DFT results

Formula & Theory & Remark & Result \\
\hline
Bi2Te3/antimonene vdW heterojunction & HSE06 with r²SCAN's spin-orbit shift & unreliable, as it has next to no gap & calculated Eg(antimonene) 1.47 eV \\
WS2/PdSe2 vdW heterojunction & HSE06 with r²SCAN's spin-orbit shift & - & calculated Eg(PdSe2) 2.25 eV; calculated Eg(WS2) 2.04 eV \\
WSTe on ZrS2 & HSE06 with r²SCAN's spin-orbit shift & unreliable, as it has next to no gap & calculated Eg(ZrS2) 1.98 eV; calculated Eg(WSTe) 1.65 eV \\
SnSe on MgAl2S4 & HSE06 with r²SCAN's spin-orbit shift & - & calculated Eg(MgAl2S4) 3.02 eV; calculated Eg(SnSe) 1.51 eV \\
SnSe2/WSe2 vdW heterojunction & HSE06 with r²SCAN's spin-orbit shift & - & calculated Eg(WSe2) 1.72 eV; calculated Eg(SnSe2) 1.45 eV \\
PtSeS on PdSe2 & HSE06 with r²SCAN's spin-orbit shift & - & calculated Eg(PdSe2) 2.25 eV; calculated Eg(PtSeS) 2.11 eV \\
PtTe2/PtSSe vdW heterojunction & HSE06 with r²SCAN's spin-orbit shift & - & calculated Eg(PtSSe) 2.11 eV; calculated Eg(PtTe2) 0.646 eV \\
SnSe2/HgI2 vdW heterojunction & HSE06 with r²SCAN's spin-orbit shift & - & calculated Eg(HgI2) 2.56 eV; calculated Eg(SnSe2) 1.45 eV \\
Sb2Te3 on MoS2 & HSE06 with r²SCAN's spin-orbit shift & - & calculated Eg(MoS2) 2.07 eV; calculated Eg(Sb2Te3) 0.718 eV \\
MoO3/HgI2 vdW heterojunction & HSE06 with r²SCAN's spin-orbit shift & unreliable, as it has next to no gap & calculated Eg(HgI2) 2.56 eV; calculated Eg(MoO3) 3.04 eV \\
PtSTe/WSSe vdW heterojunction & HSE06 with r²SCAN's spin-orbit shift & - & calculated Eg(WSSe) 1.90 eV; calculated Eg(PtSTe) 1.23 eV \\
Mo0.75W0.25Se2 on PbI2 & HSE06 with r²SCAN's spin-orbit shift & - & calculated Eg(PbI2) 2.54 eV; calculated Eg(Mo0.75W0.25Se2) 1.78 eV \\
W0.5Mo0.5S2/WSeS vdW heterojunction & HSE06 with r²SCAN's spin-orbit shift & - & calculated Eg(WSeS) 1.90 eV; calculated Eg(Mo0.5W0.5S2) 2.05 eV \\
BiTeCl/WSSe vdW heterojunction & HSE06 with r²SCAN's spin-orbit shift & unreliable, as it has next to no gap & calculated Eg(WSSe) 1.90 eV; calculated Eg(BiTeCl) 1.54 eV \\
PtTe2/W0.5Mo0.5Se2 vdW heterojunction & HSE06 with r²SCAN's spin-orbit shift & - & calculated Eg(Mo0.5W0.5Se2) 1.76 eV; calculated Eg(PtTe2) 0.646 eV \\
SnSe2 on GaSe & HSE06 with r²SCAN's spin-orbit shift & - & calculated Eg(GaSe) 2.98 eV; calculated Eg(SnSe2) 1.45 eV \\
PdSe2/PtTe2 vdW heterojunction & HSE06 with r²SCAN's spin-orbit shift & - & calculated Eg(PtTe2) 0.646 eV; calculated Eg(PdSe2) 2.25 eV \\
HfSe2/MoSe2 vdW heterojunction & HSE06 with r²SCAN's spin-orbit shift & - & calculated Eg(MoSe2) 1.79 eV; calculated Eg(HfSe2) 1.13 eV \\
MoTe2 on phosphorene & HSE06 with r²SCAN's spin-orbit shift & - & calculated Eg(phosphorene) 1.55 eV; calculated Eg(MoTe2) 1.37 eV \\
W0.25Mo0.75Te2/ZrS2 vdW heterojunction & HSE06 with r²SCAN's spin-orbit shift & unreliable, as it has next to no gap & calculated Eg(ZrS2) 1.98 eV; calculated Eg(Mo0.75W0.25Te2) 1.33 eV \\
WS2/PtTeS vdW heterojunction & HSE06 with r²SCAN's spin-orbit shift & - & calculated Eg(PtTeS) 1.23 eV; calculated Eg(WS2) 2.04 eV \\
PtTeS on MoS2 & HSE06 with r²SCAN's spin-orbit shift & - & calculated Eg(MoS2) 2.07 eV; calculated Eg(PtTeS) 1.23 eV \\
W0.25Mo0.75Se2/MoSSe vdW heterojunction & HSE06 with r²SCAN's spin-orbit shift & - & calculated Eg(MoSSe) 1.94 eV; calculated Eg(Mo0.75W0.25Se2) 1.78 eV \\
GeI2/phosphorene vdW heterojunction & HSE06 with r²SCAN's spin-orbit shift & - & calculated Eg(phosphorene) 1.55 eV; calculated Eg(GeI2) 2.66 eV \\